{"compound": "CuAlSnSe₄", "space_group": "I4̄", "system": "Co incorporated on the Sn sublattice (Co(Sn)), optimal growth conditions for forming the defect", "method": "r2SCAN+rVV10 with HSE06 band edges", "E_form (EF at midgap) [eV]": 1.18}